{"compound": "PdPb2", "space_group": "#140", "system": "r2SCAN structure", "method": "r²SCAN + Boltzmann transport with a constant mean free path", "remark": "not checked against measurements", "orbital MR (B ⊥ I, Bλ = 100 T nm, three-axis average) [%]": 2.8, "orbital MR (B ⊥ I, Bλ = 1000 T nm, three-axis average) [%]": 63, "orbital magnetoresistance with field parallel to current (average of three axes, B times mean free path = 100 T nm) [%]": 1.8, "orbital magnetoresistance with field parallel to current (average of three axes, B times mean free path = 1000 T nm) [%]": 28}
{"compound": "ScF3(100), fivefold site", "system": "reaction Sc* + 3 F* + TMEDA(g) → Sc vacancy + ScF3(TMEDA)(g) (TMEDA = tetramethylethylenediamine) at a top Sc atom (originally bonded to 5 F), 1.62 nm² cell", "method": "ωB97M-V//r²SCAN+rVV10", "remark": "not checked against measurements; the vacancy's form may be peculiar to r2SCAN+rVV10", "ΔE_rxn per atom removed (overall reaction) [eV]": 3.08}
{"compound": "bare TiN(100)", "system": "MoO2Br2 adsorbed on a full inhibitor layer of acetic acid (bound by AcOH → C2H3O2* + ½ H2; 5.6 per nm²), 1.78 nm² cell, gas at 10 Pa", "method": "transition-state theory on r²SCAN+rVV10", "remark": "not checked against measurements; the adsorbed precursor is ionized, so this holds only at about one per cell; with estimated vibrations", "log10 of the equilibrium fractional coverage by the intact molecule at 400 °C, ignoring reactions": -7.4}
{"compound": "non-crystalline InGaZnO4 formed by cooling at 270 kelvin per picosecond", "system": "O atom (neighbours Ga at 1.89 Å (which has 4 O), Ga at 1.91 Å (4 O), Ga at 1.98 Å (4 O); 1.68 Å from the defect) at an O vacancy (charge +2; the missing O was bonded to 1 In and 2 Ga; nearest metals Ga at 1.6 Å, Ga at 2.1 Å, In at 2.3 Å, In at 3.3 Å and Zn at 3.6 Å)", "method": "DFT (r2SCAN)", "remark": "such values missed their lab check; a learned potential made the glass; includes a lasting rearrangement of the glass", "¹⁷O quadrupolar coupling constant C_Q [MHz]": 6.28, "EFG asymmetry parameter η": 0.49}
{"compound": "the reaction chain-C6* → CCCC* + C2* on Al-terminated θ-CuAl2(001)", "system": "chain-C6: a chain of bare carbon atoms", "method": "r²SCAN+rVV10//rev-vdW-DF2", "remark": "the same calculation in rev-vdW-DF2 missed its lab check; the surface itself rearranges", "barrier height from the adsorbed reactant to the transition state [eV]": 1.48}
{"compound": "sylvanite (AgAuTe4)", "system": "r2SCAN structure, axes b < a < c", "method": "PBEsol + Boltzmann transport with a constant relaxation time", "remark": "the same calculation in r2SCAN missed its lab check on Hall coefficients for a constant mean free path; without dispersion, so weakly bound layers or chains may lie too far apart; its Fermi surface is small, so slight doping could change this greatly; it has a gap, or nearly one, in some functional, so may be no metal; so anisotropic that a polycrystal's value can lie far from the mean", "directional mean of the ordinary Hall coefficient for ωcτ ≪ 1 at 295 K (RH < 0 for electrons) [×10⁻¹⁰ m³/C]": -8.02}
{"compound": "the reaction CH3C(CH2)CH2* + O* → CH3C(CH)CH2* + OH* on Mo(110)", "method": "harmonic transition-state theory on r²SCAN+rVV10//rev-vdW-DF2", "remark": "the same calculation in rev-vdW-DF2 missed its lab check on barriers", "log10(kf/s⁻¹) at 200 °C, per site at unit coverages": -1.0, "log10(kf/s⁻¹) at 300 °C, per site at unit coverages": 1.5, "log10(kf/s⁻¹) at 400 °C, per site at unit coverages": 3.2, "log10 of the site-normalized backward rate constant in s⁻¹ at unit coverages, 300 °C": 8.0}
{"compound": "gas-phase dissociative electron attachment e⁻ + GeMeCl3 → GeMeCl2⁻ + Cl", "method": "r²SCAN-D4//ωB97X-D3(BJ)", "remark": "not checked against measurements", "thermochemical threshold Eth(0 K) [eV]": 1.19}
{"compound": "single nickel atom substituted into the tantalum lattice 2.2 Å beneath the (110) face", "method": "rev-vdW-DF2", "remark": "this method missed its lab check on pure metals", "ΔE_subst with ferromagnetic Ni(s) as source and Ta(s) as sink [eV]": 0.31, "energy change on moving the impurity to this site from an equivalent site 4.6 Å below the surface [eV]": 0.35}
{"compound": "IrO(MeCp) adsorbed on Ir(111)", "method": "rev-vdW-DF2", "net atoms-in-molecules (AIM) charge of the adsorbate [e]": -0.14, "adsorbate-induced work function change, one adsorbate per 1.03 nm² [eV]": -0.69, "upper end of the adsorbate's harmonic vibrational spectrum [cm⁻¹]": 3079}
{"compound": "phenol adsorbed on bare Rh(111)", "system": "coverage 1.01 per nm², intact", "method": "r²SCAN+rVV10", "surface deformation energy [eV]": 0.29, "adsorbate contribution to the deformation energy [eV]": 1.41, "interaction energy of adsorbate and substrate frozen in their adsorbed geometries [eV]": -4.58, "nonlocal dispersion component of E_ads [eV]": -0.79}
{"compound": "LaCu2Ge2", "space_group": "#139", "system": "r2SCAN structure", "method": "hybrid DFT (HSE06)", "resistivity–mean free path product for transport along a, constant-λ approximation [×10⁻¹⁶ Ω m²]": 17.2, "resistivity–mean free path product for transport along c, constant-λ approximation [×10⁻¹⁶ Ω m²]": 13.3, "ρλ product (constant mean free path, from the direction-averaged conductivity) [×10⁻¹⁶ Ω m²]": 15.7}
{"compound": "bis(1-dimethylamino-2-methyl-2-propoxo)nickel adsorbed on α-cristobalite SiO2(101) with 4.9 single silanols per nm²", "system": "coverage 0.61 per nm², intact", "method": "r²SCAN+rVV10", "O-H(surf)···O hydrogen bond length (shortest, H···O) [Å]": 1.52, "largest Δd(C-O) on adsorption [Å]": 0.023, "largest Δd(Ni-N) on adsorption [Å]": 0.019, "largest Δd(Ni-O) on adsorption [Å]": 0.017}
{"compound": "m-ZrO2", "system": "defect pair of a H interstitial defect and a substitutional N impurity at the O site, charge +1, spin 1/2, on the O site with 3 Zr at a mean 2.09 Å, about C1 symmetry, nucleus: Zr with 6 O at 2.05 to 2.23 Å and 1 N at 2.37 Å, 2.37 Å from the atom with the most spin", "method": "PBEsol on HSE06 geometries", "remark": "this charge is never the stable one; the isotropic part is numerically unsure by about 3 MHz; the isotropic part lacks core polarization", "⁹¹Zr Fermi contact term A_iso [MHz]": -1.66}
{"compound": "the gas-phase reaction AlCl2(acac) → AlCl2 + acac", "system": "acac: acetylacetonato", "method": "ωB97M-V//PBE0-D3(BJ)", "remark": "not checked against measurements", "bond-breaking enthalpy at 298 K [kJ/mol]": 590.9, "ΔGr at 298 K and 1 bar [kJ/mol]": 526, "ΔGr at 500 K and 1 bar [kJ/mol]": 482, "ΔGr at 700 K and 1 bar [kJ/mol]": 437}
{"compound": "Al", "space_group": "#225", "system": "substitutional Cu-Ti pair (both on Al sites), 108-site supercell, 2.91 Å apart, on lattice sites 2.82 Å apart, sharing 4 host neighbours", "method": "DFT (r2SCAN)", "d_min(Ti-Al) [Å]": 2.78, "off-center displacement of Ti [Å]": 0.01}